[DFT (r2SCAN)] Ta2MnRu (P4/mmm): Fermi-level DOS including spin-orbit effects = 0.46 per eV per atom, E_coh (SOC) = 6.37 eV atom⁻¹